DFT results

r²SCAN+rVV10//rev-vdW-DF2 gives Ru(0001) slab with an AlCl adsorbate layer (lateral cell area: 1.02 nm²) (remark: not checked against measurements; lies above a mixture of thinner and denser layers in rev-vdW-DF2) a mean energy of adsorption per adsorbed species at 2.9 nm⁻² (more negative = stronger binding, zero = unbound) of -3.69 eV, a mean energy of adsorption per adsorbed species at 3.9 nm⁻² (more negative = stronger binding, zero = unbound) of -3.82 eV and a mean energy of adsorption per adsorbed species at 5.9 nm⁻² (more negative = stronger binding, zero = unbound) of -3.87 eV.
RPBE//rev-vdW-DF2 predicts that the CH3 adlayer on the Mo/Si-terminated (110) surface of tetragonal MoSi2 (lateral cell area: 1.25 nm²) (remark: not checked against measurements; the surface itself rearranges; at best metastable in rev-vdW-DF2; a forced packing, past saturation) has a mean energy of adsorption per adsorbed species at 12.8 nm⁻² (more negative = stronger binding, zero = unbound) of -0.43 eV.
optB88-vdW//rev-vdW-DF2 predicts that CO adlayer on Si-terminated MnP-type RhSi(011) (b < a < c) (lateral cell area: 1.58 nm²) (remark: not checked against measurements) has a mean energy of adsorption per adsorbed species at 0.6 nm⁻² (more negative = stronger binding, zero = unbound) of -1.23 eV, a mean energy of adsorption per adsorbed species at 2.5 nm⁻² (more negative = stronger binding, zero = unbound) of -1.20 eV, a mean energy of adsorption per adsorbed species at 5.1 nm⁻² (more negative = stronger binding, zero = unbound) of -1.21 eV, a mean energy of adsorption per adsorbed species at 10.1 nm⁻² (more negative = stronger binding, zero = unbound) of -0.95 eV, a mean energy of adsorption per adsorbed species at 10.7 nm⁻² (more negative = stronger binding, zero = unbound) of -0.88 eV and a mean energy of adsorption per adsorbed species at 11.4 nm⁻² (more negative = stronger binding, zero = unbound) of -0.82 eV.
optB88-vdW//rev-vdW-DF2 predicts that an adlayer of AlCl on Co(0001) (0.85 nm² cell) (remark: not checked against measurements; a forced packing, past saturation; the program warned about an electronic state) has a mean energy of adsorption per adsorbed species at 11.8 nm⁻² (more negative = stronger binding, zero = unbound) of -2.11 eV.
RPBE//rev-vdW-DF2 predicts that Ir(111) slab with a NH3 adsorbate layer (lateral cell area: 1.03 nm²) has a mean energy of adsorption per adsorbed species at 1.0 nm⁻² (more negative = stronger binding, zero = unbound) of -0.74 eV, a mean energy of adsorption per adsorbed species at 1.9 nm⁻² (more negative = stronger binding, zero = unbound) of -0.63 eV, a mean energy of adsorption per adsorbed species at 2.9 nm⁻² (more negative = stronger binding, zero = unbound) of -0.53 eV, a mean energy of adsorption per adsorbed species at 3.9 nm⁻² (more negative = stronger binding, zero = unbound) of -0.46 eV, a mean energy of adsorption per adsorbed species at 4.8 nm⁻² (more negative = stronger binding, zero = unbound) of -0.28 eV and a mean energy of adsorption per adsorbed species at 5.8 nm⁻² (more negative = stronger binding, zero = unbound) of -0.18 eV.
optB88-vdW//rev-vdW-DF2 gives an adlayer of CH3 on Pt(111) (1.29 nm² cell) a mean energy of adsorption per adsorbed species at 10.1 nm⁻² (more negative = stronger binding, zero = unbound) of -1.83 eV and a mean energy of adsorption per adsorbed species at 10.9 nm⁻² (more negative = stronger binding, zero = unbound) of -1.68 eV.
r²SCAN+rVV10//rev-vdW-DF2 predicts that Rh(211) slab with a CO adsorbate layer (lateral cell area: 1.07 nm²) (remark: a forced packing, past saturation; the slab's lower magnetic state isn't used) has a mean energy of adsorption per adsorbed species at 16.9 nm⁻² (more negative = stronger binding, zero = unbound) of -1.47 eV.
RPBE//rev-vdW-DF2 gives CO* on Al/Rh-terminated RhAl(110) (lateral cell area: 1.01 nm²) (remark: not checked against measurements; a forced packing, past saturation) a mean energy of adsorption per adsorbed species at 12.9 nm⁻² (more negative = stronger binding, zero = unbound) of -0.42 eV, a mean energy of adsorption per adsorbed species at 13.8 nm⁻² (more negative = stronger binding, zero = unbound) of -0.25 eV and a mean energy of adsorption per adsorbed species at 15.8 nm⁻² (more negative = stronger binding, zero = unbound) of 0.02 eV.
RPBE//rev-vdW-DF2 predicts that an adlayer of tmeda on Co/Si-terminated CoSi(100) (1.56 nm² cell, tmeda: tetramethylethylenediamine) (remark: not checked against measurements; lies above a mixture of thinner and denser layers in rev-vdW-DF2) has a mean energy of adsorption per adsorbed species at 1.9 nm⁻² (more negative = stronger binding, zero = unbound) of 0.19 eV.
r²SCAN+rVV10//rev-vdW-DF2 gives θ-CuAl2(001) slab with Al termination and a CO adsorbate layer (lateral cell area: 1.46 nm²) (remark: not checked against measurements; the surface itself rearranges; lies above a mixture of thinner and denser layers in rev-vdW-DF2; may be too high, as it was run without spin) a mean energy of adsorption per adsorbed species at 2.7 nm⁻² (more negative = stronger binding, zero = unbound) of -0.99 eV, a mean energy of adsorption per adsorbed species at 9.6 nm⁻² (more negative = stronger binding, zero = unbound) of -0.89 eV and a mean energy of adsorption per adsorbed species at 16.4 nm⁻² (more negative = stronger binding, zero = unbound) of -0.54 eV.
optB88-vdW//rev-vdW-DF2 gives a layer of surface-bound CH3 on (021)-oriented ZrSi2 with silicon termination (unit cell with c < a < b) (lateral cell area: 0.92 nm²) (remark: not checked against measurements) a mean energy of adsorption per adsorbed species at 1.1 nm⁻² (more negative = stronger binding, zero = unbound) of -2.76 eV, a mean energy of adsorption per adsorbed species at 2.2 nm⁻² (more negative = stronger binding, zero = unbound) of -2.71 eV, a mean energy of adsorption per adsorbed species at 3.3 nm⁻² (more negative = stronger binding, zero = unbound) of -2.63 eV, a mean energy of adsorption per adsorbed species at 5.5 nm⁻² (more negative = stronger binding, zero = unbound) of -2.44 eV, a mean energy of adsorption per adsorbed species at 6.6 nm⁻² (more negative = stronger binding, zero = unbound) of -2.36 eV and a mean energy of adsorption per adsorbed species at 7.6 nm⁻² (more negative = stronger binding, zero = unbound) of -2.22 eV.
rev-vdW-DF2 gives an adlayer of iPr-dad on Si-terminated CoSi2(111) (1.49 nm² cell, iPr-dad: 1,4-diisopropyl-1,4-diazabutadiene) (remark: not checked against measurements; a forced packing, past saturation) a mean energy of adsorption per adsorbed species at 2.7 nm⁻² (more negative = stronger binding, zero = unbound) of -1.01 eV and a mean energy of adsorption per adsorbed species at 3.4 nm⁻² (more negative = stronger binding, zero = unbound) of 1.21 eV.
RPBE//rev-vdW-DF2 predicts that an adlayer of NO on Ni(111) (0.85 nm² cell) (remark: not checked against measurements; lies above a mixture of thinner and denser layers in rev-vdW-DF2) has a mean energy of adsorption per adsorbed species at 10.6 nm⁻² (more negative = stronger binding, zero = unbound) of -1.65 eV.
rev-vdW-DF2 predicts that an adlayer of CO on Al-terminated γ-TiAl(110) (1.37 nm² cell) (remark: not checked against measurements) has a mean energy of adsorption per adsorbed species at 0.7 nm⁻² (more negative = stronger binding, zero = unbound) of -1.60 eV, a mean energy of adsorption per adsorbed species at 2.9 nm⁻² (more negative = stronger binding, zero = unbound) of -1.68 eV, a mean energy of adsorption per adsorbed species at 4.4 nm⁻² (more negative = stronger binding, zero = unbound) of -1.46 eV, a mean energy of adsorption per adsorbed species at 5.8 nm⁻² (more negative = stronger binding, zero = unbound) of -1.37 eV, a mean energy of adsorption per adsorbed species at 7.3 nm⁻² (more negative = stronger binding, zero = unbound) of -1.28 eV and a mean energy of adsorption per adsorbed species at 8.8 nm⁻² (more negative = stronger binding, zero = unbound) of -1.20 eV.
optB88-vdW//rev-vdW-DF2 predicts that N(CH3)3* on Al/Ni-terminated NiAl(110) (lateral cell area: 0.94 nm²) (remark: not checked against measurements) has a mean energy of adsorption per adsorbed species at 1.1 nm⁻² (more negative = stronger binding, zero = unbound) of -1.09 eV and a mean energy of adsorption per adsorbed species at 2.1 nm⁻² (more negative = stronger binding, zero = unbound) of -0.99 eV.
optB88-vdW//rev-vdW-DF2 predicts that an adlayer of NH3 on Si-terminated IrSi(011) (axes b < a < c) (lateral cell area: 1.57 nm²) (remark: not checked against measurements) has a mean energy of adsorption per adsorbed species at 0.6 nm⁻² (more negative = stronger binding, zero = unbound) of -1.21 eV, a mean energy of adsorption per adsorbed species at 2.5 nm⁻² (more negative = stronger binding, zero = unbound) of -1.05 eV and a mean energy of adsorption per adsorbed species at 3.8 nm⁻² (more negative = stronger binding, zero = unbound) of -0.85 eV.
RPBE//rev-vdW-DF2 predicts that NO adlayer on Al-terminated RuAl(100) (lateral cell area: 1.07 nm²) (remark: not checked against measurements; the surface itself rearranges; at best metastable in rev-vdW-DF2; the program warned about an electronic state) has a mean energy of adsorption per adsorbed species at 12.1 nm⁻² (more negative = stronger binding, zero = unbound) of -1.53 eV.
rev-vdW-DF2 predicts that the NO adlayer on the Si-terminated HfSi(210) surface (b < c < a) (lateral cell area: 1.07 nm²) (remark: not checked against measurements) has a mean energy of adsorption per adsorbed species at 0.9 nm⁻² (more negative = stronger binding, zero = unbound) of -3.35 eV, a mean energy of adsorption per adsorbed species at 3.7 nm⁻² (more negative = stronger binding, zero = unbound) of -3.27 eV and a mean energy of adsorption per adsorbed species at 5.6 nm⁻² (more negative = stronger binding, zero = unbound) of -2.98 eV.
RPBE//rev-vdW-DF2 gives an adlayer of PhEt on Mo(111) (1.55 nm² cell, PhEt: ethylbenzene) (remark: not checked against measurements; lies above a mixture of thinner and denser layers in rev-vdW-DF2) a mean energy of adsorption per adsorbed species at 1.3 nm⁻² (more negative = stronger binding, zero = unbound) of -0.16 eV.
rev-vdW-DF2 gives an adlayer of iPr-dad on Si-terminated NiSi2(111) (1.54 nm² cell, iPr-dad: 1,4-diisopropyl-1,4-diazabutadiene) (remark: not checked against measurements; the surface itself rearranges; a forced packing, past saturation) a mean energy of adsorption per adsorbed species at 2.6 nm⁻² (more negative = stronger binding, zero = unbound) of -1.05 eV and a mean energy of adsorption per adsorbed species at 3.3 nm⁻² (more negative = stronger binding, zero = unbound) of 0.43 eV.
r²SCAN+rVV10//rev-vdW-DF2 predicts that an adlayer of cod on Al/Ir-terminated IrAl(110) (1.79 nm² cell, cod: 1,5-cyclooctadiene) (remark: not checked against measurements; a forced packing, past saturation) has a mean energy of adsorption per adsorbed species at 3.9 nm⁻² (more negative = stronger binding, zero = unbound) of -0.92 eV and a mean energy of adsorption per adsorbed species at 4.5 nm⁻² (more negative = stronger binding, zero = unbound) of 0.09 eV.
RPBE//rev-vdW-DF2 gives the CH3-covered Mo/N-terminated β-Mo2N(001) surface (lateral cell area: 1.08 nm²) (remark: not checked against measurements) a mean energy of adsorption per adsorbed species at 9.3 nm⁻² (more negative = stronger binding, zero = unbound) of -1.43 eV and a mean energy of adsorption per adsorbed species at 11.1 nm⁻² (more negative = stronger binding, zero = unbound) of -1.02 eV.
rev-vdW-DF2 gives an adlayer of NO on Si-terminated PtSi(011) (axes b < a < c) (lateral cell area: 1.58 nm²) (remark: not checked against measurements; the surface itself rearranges) a mean energy of adsorption per adsorbed species at 5.7 nm⁻² (more negative = stronger binding, zero = unbound) of -1.42 eV and a mean energy of adsorption per adsorbed species at 6.3 nm⁻² (more negative = stronger binding, zero = unbound) of -1.35 eV.
r²SCAN+rVV10//rev-vdW-DF2 predicts that CO adlayer on Si-terminated NbSi2(10-12) (lateral cell area: 1.53 nm²) (remark: not checked against measurements) has a mean energy of adsorption per adsorbed species at 9.8 nm⁻² (more negative = stronger binding, zero = unbound) of -1.01 eV and a mean energy of adsorption per adsorbed species at 11.7 nm⁻² (more negative = stronger binding, zero = unbound) of -0.86 eV.